| formula | system | functional | remark | result |
|---|---|---|---|---|
| dissociation of adsorbed SiBrCH3 into SiCH3* and Br* on Si-terminated Mo5Si3(110) | - | RPBE//rev-vdW-DF2 | - | E_TS − E_IS, with the adsorbed reactant as initial state 0.57 eV |
| the reaction SiFI2* → SiI2* + F* on Mo/Si-terminated tetragonal MoSi2(110) | - | optB88-vdW//rev-vdW-DF2 | the same calculation in rev-vdW-DF2 missed its lab check | E_TS − E_IS, with the adsorbed reactant as initial state 1.40 eV |
| the reaction AlHI2* → AlHI* + I* on Al/Cu-terminated η2-CuAl(001) (axes b < c < a) | - | optB88-vdW//rev-vdW-DF2 | the same calculation in rev-vdW-DF2 missed its lab check | E_TS − E_IS, with the adsorbed reactant as initial state 0.09 eV; transition-state energy relative to the gas-phase reactant -2.27 eV |
| decomposition of adsorbed RhH(PF3)4 to adsorbed RhH(PF3)3 and adsorbed PF3 on Rh(111) with 7.6 preadsorbed H atoms per nm² | simulation cell of 1.57 nm² in the surface plane | rev-vdW-DF2 | this method missed its lab check on clean surfaces' barriers | E_TS − E_IS, with the adsorbed reactant as initial state 0.00 eV; transition-state energy relative to the gas-phase reactant -1.49 eV |
| reaction AlH3(N(CH3)3)* → AlH2(N(CH3)3)* + H* on Al-terminated RuAl(100) precovered with 1.9 chd per nm² | 1.61 nm² cell, chd: 1,3-cyclohexadiene | RPBE//rev-vdW-DF2 | - | E_TS − E_IS, with the adsorbed reactant as initial state 0.77 eV; transition-state energy relative to the gas-phase reactant -0.39 eV |
| Si2Cl6* → SiCl2SiCl3* + Cl*, Ni/Si-terminated NiSi(111), 0.6 iPr-dad nm⁻² precoverage | 1.54 nm² cell, iPr-dad: 1,4-diisopropyl-1,4-diazabutadiene | r²SCAN+rVV10//rev-vdW-DF2 | the same calculation in rev-vdW-DF2 missed its lab check on clean surfaces' barriers | E_TS − E_IS, with the adsorbed reactant as initial state 0.63 eV; transition-state energy relative to the gas-phase reactant -0.06 eV |
| the reaction Ti(N(CH3)2)3(Cp)* → Ti(N(CH3)2)2(Cp)* + N(CH3)2* on Si-terminated C54-TiSi2(111) precovered with 4.4 I per nm² | 1.82 nm² cell | RPBE//rev-vdW-DF2 | the layer rearranges into a higher form than its reference, and a lower one may exist; the reactant is unbound in this method, so this means little | E_TS − E_IS, with the adsorbed reactant as initial state 1.93 eV |
| cyclo[CCCH2CHCHCHCHCH]* → cyclo[CCCH2CCHCHCHCH]* + H* on Al/Cu-terminated θ-CuAl2(101) | - | rev-vdW-DF2 | this method missed its lab check | E_TS − E_IS, with the adsorbed reactant as initial state 1.71 eV |
| reaction Hf(MeCp)(CH3)* → Hf(CH3)* + (MeCp)* on Si-terminated HfSi(210) (axes b < c < a) | - | optB88-vdW//rev-vdW-DF2 | the same calculation in rev-vdW-DF2 missed its lab check | E_TS − E_IS, with the adsorbed reactant as initial state 2.15 eV |
| elementary step Si3H8(ads) → SiH3SiHSiH3(ads) + H(ads) on CsCl-structured RuSi(110) terminated by both Ru and Si, at PF3 precoverage of 3.1 nm⁻² | simulation cell of 0.97 nm² in the surface plane | RPBE//rev-vdW-DF2 | an adsorbate has partly split; it may split as it lands | E_TS − E_IS, with the adsorbed reactant as initial state 0.48 eV |
| dissociation of adsorbed NO into adsorbed N and O on Ir(100) | - | r²SCAN+rVV10//rev-vdW-DF2 | the same calculation in rev-vdW-DF2 missed its lab check | E_TS − E_IS, with the adsorbed reactant as initial state 0.23 eV |
| reaction Ni(Me-amd)2* → Ni(Me-amd)* + Me-amd* on Al/Ni-terminated NiAl(110) precovered with 4.9 CN per nm² | 1.64 nm² cell, Me-amd: N,N'-dimethylacetamidinate | r²SCAN+rVV10//rev-vdW-DF2 | the same calculation in rev-vdW-DF2 missed its lab check on clean surfaces' barriers; the saddle has no imaginary mode on a rigid slab; the barrier may be too low, as DFT didn't follow the whole path | E_TS − E_IS, with the adsorbed reactant as initial state 0.77 eV |
| reaction HCOOH* → HCOO* + H* on Ru(0001) precovered with 1.3 COD per nm² | 1.59 nm² cell, cod: 1,5-cyclooctadiene | r²SCAN+rVV10//rev-vdW-DF2 | the same calculation in rev-vdW-DF2 missed its lab check on clean surfaces' barriers | E_TS − E_IS, with the adsorbed reactant as initial state 0.20 eV; E_TS − E(separately adsorbed products) 1.53 eV |
| Mo((CH3)3CN)2(N(CH3)2)2* → Mo((CH3)3CN)(N(CH3)2)2* + (CH3)3CN* on Mo(321) at an H precoverage of 7.8 nm⁻² | simulation cell of 1.67 nm² in the surface plane | r²SCAN+rVV10//rev-vdW-DF2 | the same calculation in rev-vdW-DF2 missed its lab check on clean surfaces' barriers | E_TS − E_IS, with the adsorbed reactant as initial state 0.22 eV; transition-state energy relative to the gas-phase reactant -4.51 eV |
| the reaction Si3H8* → SiH3SiH2SiH2* + H* on Si-terminated tetragonal WSi2(112) precovered with 14.5 F per nm² | 1.24 nm² cell | RPBE//rev-vdW-DF2 | the surface itself rearranges; the layer rearranges into a lower form than its reference; the layer has a lower arrangement that the search missed; counts from the reactant's rearranged layer; the top may be too high, as its layer is in a higher form than the reactant's; may include a further rebuilding of the surface; the reactant is unbound in this method, so this means little | E_TS − E_IS, with the adsorbed reactant as initial state 2.32 eV |
| reaction Pt(CH3)3(Cp)* → Pt(CH2)(CH3)2(Cp)* + H* on Pt(111) | - | r²SCAN+rVV10//rev-vdW-DF2 | the same calculation in rev-vdW-DF2 missed its lab check | E_TS − E_IS, with the adsorbed reactant as initial state 0.90 eV; transition-state energy relative to the gas-phase reactant -0.76 eV |